DFT results

crystal  case  functional  remark  result
(0001)-oriented β-Si₃N₄ with 6.0 NH₂ and 6.0 NH surface species per nm²  band of the antisymmetric N-H stretch of weakly hydrogen-bonded NH2 bonded to Hf and Si (the lower in wavenumber of 2 such; one mode per cell) at the reacting site after the step N-HfCl2(NH2)* + NH3 → N-HfCl(NH2)2* + HCl (earlier: HfCl4 binds at N-H and loses Cl as HCl, then NH3 replaces the grafted group's Cl with NH2, releasing HCl), 1.5 nm² supercell  r²SCAN+rVV10  the product may have lower forms  average bond length for the stretching mode 1.015 Å; longitudinal Cartesian force constant between the bonded atoms 40.2 eV/Å²; HB length (H...N) 2.27 Å
Q³ α-cristobalite SiO₂(101) surface (4.9 SiOH nm⁻²)  band of the Si-O stretch of OH bonded to Si (mixed with the bend of OH bonded to Si; motion of the slab's own bonds; 5 modes per cell) at the reacting site before the step O-H* + Hf(MeCp)2Me(OMe) → O-Hf(MeCp)2(OMe)* + CH4, 1.6 nm² supercell  rev-vdW-DF2  -  average bond length for the stretching mode 1.644 Å
adsorbate-free Mo(110)  band of the In-C stretch of CH3 bonded to In (one mode per cell) at the reacting site after the step InMe3 → InMe2* + Me*, 1.1 nm² supercell  rev-vdW-DF2  the product may have lower forms  average bond length for the stretching mode 2.172 Å
adsorbate-free Ag(111)  band of the antisymmetric N-C stretch of CH3 bonded to N (mixed with the rock of CH3 bonded to N; one mode per cell) at the reacting site after the step SiMe3(NMe2) → SiMe3* + NMe2*, 1.2 nm² supercell  PBEsol  the product may have lower forms  average bond length for the stretching mode 1.453 Å
(2×1)-reconstructed Si(100) surface with each dimer atom capped by a single H  band of the Si-H stretch of SiH bonded to three Si (5 modes per cell) at the reacting site before the step Si-H* + Ir(acac)3 → Si-Ir(acac)2* + Hacac, 1.2 nm² supercell  PBEsol  -  average bond length for the stretching mode 1.506 Å
hydroxylated m-HfO₂(1̄11) with 2.3 terminal and 2.3 bridging OH groups per nm²  band of the antisymmetric Si-C stretch of CH3 bonded to Si (mixed with the rock of CH3 bonded to Si; 2 modes per cell) at the reacting site after the step O-H* + SiMe3Cl → O-SiMe3* + HCl, 1.3 nm² supercell  rev-vdW-DF2  the product may have lower forms  average bond length for the stretching mode 1.880 Å
adsorbate-free Ir(111)  band of the antisymmetric C-H stretch of CH3 bonded to C (one mode per cell) at the reacting site after the step Pt(MeCp)Me3 → Pt(MeCp)Me2* + Me*, 1.0 nm² supercell  rev-vdW-DF2  other bonds also changed, which the equation doesn't show; the product may have lower forms  average bond length for the stretching mode 1.102 Å
hydroxylated α-Al2O3(0001), with 15.3 bridging OH per nm²  band of the O-H stretch of hydrogen-bonded OH bonded to two Al (the higher in wavenumber of 2 such; one mode per cell) at the reacting site after the step O-SiMe3* + ZnEt2 → O-ZnEt* + SiMe3Et (earlier: SiMe3(NMe2) binds at O-H and loses NMe2 as HNMe2), 1.4 nm² cell  r²SCAN+rVV10  the product may have lower forms  average bond length for the stretching mode 0.963 Å; longitudinal Cartesian force constant between the bonded atoms 47.2 eV/Å²; HB length (H...O) 2.00 Å